Computed values

[TASK on r²SCAN geometries] heavily silicon-doped BAs (F-43m, 2.3×10²¹ dopant atoms/cm³ on 6.25% of the boron sites), periodically repeated neutral dopants, lattice constants fixed at the undoped r2SCAN values, no SOC (remark: not checked against measurements): Fermi level above the conduction band edge (undoped host with as many electrons in rigid bands) = 0.464 eV, density of states at the Fermi level (undoped host with as many electrons in rigid bands) = 8.9e+21 per eV per cm³
[rev-vdW-DF2//r²SCAN+rVV10] pristine Al(111) surface, reaction AlMe2* → AlMe* + Me* (further dissociation; following AlMe3 → AlMe2* + Me*; the grafted Al is bonded to two Al of the surface), 1.10 nm² surface cell (remark: not checked against measurements): reaction energy = 0.14 eV
[r²SCAN-D4//ωB97X-D3(BJ)] gaseous CoCp(CO)(py)⁺, doublet, cation of: carbonyl(cyclopentadienyl)(pyridine)cobalt: electronic energy of the quartet relative to the doublet = 1.07 eV
[PBEsol ΔSCF on r²SCAN geometries] orthorhombic Hf0.5Zr0.5O2 between W(001) electrodes with 6.0 more O per nm², O atom (bonded to 1 Hf at 2.05 Å and 2 W at 2.07 to 2.14 Å; 0.1 Å from the defect's centre; 1.4 Å outside the electrode's outer plane that the polarization points away from) at an O vacancy (1.4 Å outside the electrode's outer plane that the polarization points away from) in a stack (remark: atoms' shifts narrowly missed their lab check; one small model of the interface; the stack has a lower, rebuilt form; atoms move off their sites; the defect has rebonded away from its first site; the shift's zero is unsure by a few tenths of an eV): core-level O 1s binding-energy shift (relative to the mean line 3 to 5.5 Å from the metal in the orthorhombic Hf0.5Zr0.5O2 without the defect) = -0.10 eV, initial-state part of the O 1s shift (relative to the mean line 3 to 5.5 Å from the metal in the orthorhombic Hf0.5Zr0.5O2 without the defect) = 0.60 eV, final-state (screening) part of the O 1s shift (relative to the mean line 3 to 5.5 Å from the metal in the orthorhombic Hf0.5Zr0.5O2 without the defect) = -0.70 eV